{"formula": "antifluorite Rb2S", "sg": "Fm-3m", "xc": "DFT-PBEsol", "remark": "without LO-TO splitting", "highest optical phonon frequency at Γ [1/cm]": 146}
{"formula": "trigonal MnPt₂Co", "sg": "P3m1", "xc": "PET-OMat-S (machine-learned potential)", "remark": "not the ground state", "B_0 [GPa]": 169}
{"formula": "Zn4SSe3", "sg": "Cm", "case": "Cm order with 46% unlike pairs", "xc": "PBE+D3(BJ)", "calculated electronic band gap [eV]": 1.46}
{"formula": "orthorhombic B₂NP", "sg": "Pmm2", "xc": "hybrid DFT (HSE06)", "calculated min. direct gap [eV]": 1.878}